amorphous In-Ga-Zn oxide (In:Ga:Zn = 3:2:1), O atom (bonded to 1 In, 1 Ga and 1 Zn; 3.04 Å from the defect) at interstitial H (charge -1; as a hydroxyl; nearest metals Zn at 2.5 Å, Ga at 2.5 Å, In at 2.7 Å, In at 2.8 Å and Ga at 3.0 Å) / r2SCAN (remark: such values missed their lab check; a learned potential made the glass; metals trap two of the electrons, and in HSE06 such forms are almost never as stable as charge +1; the sign means little, as η is near 1) / quadrupole coupling C_Q of ¹⁷O -2.95 MHz / field-gradient asymmetry η 0.96
bare amorphous InGaZnO<sub>4</sub> substrate, N atom (in C10H30N5Ta; bonded to 2 C and Ta; one of 3 alike) of reacted Ta(NMe2)5 (split into C8H24N4Ta (on Ga and O) and C2H6N (on Ga)), coverage 0.86 per nm² / r²SCAN on r²SCAN+rVV10 geometries (remark: one small patch, and a learned potential made the glass; other products may be lower) / Bader charge of N (ground state) -1.26 e / Bader charge of N (with the core hole, counting its charge) -1.19 e / adsorbate's gain of Bader electrons with the core hole (which overstates the charge transfer) 0.18 / range of the initial-state N 1s shifts over the like atoms (highest less lowest) 0.25 eV
a-AlN, one H2O molecule, at one cell's lowest site, centred 1.77 Å from the nearest atom of the undisturbed glass, closest contact H to N 1.47 Å, at rest / r²SCAN+rVV10 (remark: a learned potential made the glass; bonds of the glass change; for the intact gas, which may also react with the glass) / harmonic wavenumber of the guest with the glass held still (7th highest mode) 520 cm-1 / harmonic wavenumber of the guest with the glass held still (8th highest mode) 440 cm-1 / harmonic wavenumber of the guest with the glass held still (9th highest mode) 240 cm-1
reaction TiBr4* + H* → TiBr3* + HBr* on Si/Ti-terminated C54-TiSi2(131) (axes a < b < c) / RPBE//rev-vdW-DF2 (remark: probably too high; only an estimate, as no saddle converged) / activation barrier from the separately adsorbed reactants 0.91 eV